Calculated properties

TiW3 (Fm-3m), dilute limit of Ta doping by r2SCAN → tantalum heat of solution -0.20 eV, Ta solution enthalpy at saturation -0.06 eV, ΔV per Ta atom 2.1 Å^3
Hf2NSn MAX phase (P63/mmc), dilute limit of Ta doping by r2SCAN → tantalum heat of solution 0.08 eV, Ta solution enthalpy at saturation 0.19 eV, ΔV per Ta atom -1.2 Å^3
HfN3Zr2 (P-3m1), dilute limit of Ta doping by r2SCAN → tantalum heat of solution -0.97 eV, Ta solution enthalpy at saturation 0.55 eV, ΔV per Ta atom -2.3 Å^3
CN7Ti8 (Fm-3m), dilute limit of Ta doping by r2SCAN → tantalum heat of solution -0.82 eV, Ta solution enthalpy at saturation 0.61 eV, ΔV per Ta atom 2.7 Å^3
Hf3N4Zr2 (C2/m), dilute limit of Ta doping by r2SCAN → tantalum heat of solution 0.97 eV, Ta solution enthalpy at saturation 0.97 eV, ΔV per Ta atom -3.5 Å^3
NbSi (Cmcm), dilute Ta solute by r2SCAN → tantalum heat of solution -0.68 eV, Ta solution enthalpy at saturation 0.30 eV, ΔV per Ta atom -0.3 Å^3